| Formula | Space group | Functional | Remark | Computed band gap [eV] |
|---|---|---|---|---|
| C6H22Cl7N4Rh | C2/c | hybrid DFT (HSE06) | - | 3.61 |
| Ba2PdZn4Ga3 | P-4m2 | DFT (r2SCAN) | - | 0.00 |
| KSO3Cl | P-3m1 | hybrid DFT (HSE06) | - | 6.00 |
| SrAg2AuBr8 | P2/m | r²SCAN+rVV10 | - | 0.00 |
| Y2Te2S | Ibam | hybrid DFT (HSE06) | - | 0.55 |
| Nd2RuOsP2O2 | P-4m2 | hybrid DFT (HSE06) | 4f levels left out | 0.00 |
| Na5TlF8 | I-4 | hybrid DFT (HSE06) | - | 5.29 |
| Mg3Ir2Ga9 | Immm | DFT (r2SCAN) | - | 0.00 |